DFT results

- OSb2Sr2Zn2 in P6_3/mmc, No. 194, neutral Li_i, 42-atom cell, from the pure elements: DFT-LDA (remark: doubtful: it includes the strain energy of another functional's geometry) formation energy -0.29 eV